Computed values

VMoZn$_6$ (P4/mmm, no. 123), +0.8% isotropic strain within the (100) plane
functional: PBEsol
mean density of states in a window of roughly ±0.2 eV centred on E$_F$: 0.310 states/eV per atom
E$_{strained}$ − E$_{unstrained}$: 0.673 meV per atom
average of the two in-plane principal stresses (tension taken as positive): 1.850 GPa

RhB (P6$_3$/mmc, no. 194)
functional: LDA
mean density of states in a window of roughly ±0.2 eV centred on E$_F$: 0.128 states/eV per atom

MnFe$_2$Pd$_3$ (Pmmm, no. 47), at the lattice parameters of MnFe$_2$Ni$_3$
functional: PBE
mean density of states in a window of roughly ±0.2 eV centred on E$_F$: 1.005 states/eV per atom
spin polarization P close to the Fermi level: 22.64 %
largest atomic spin magnetic moment: 2.391 Bohr magnetons

NbWS$_2$Se$_2$ (P$\bar{6}$m2, no. 187), +1% isotropic strain within the (0001) plane
functional: LDA (VWN)
mean density of states in a window of roughly ±0.2 eV centred on E$_F$: 0.499 states/eV per atom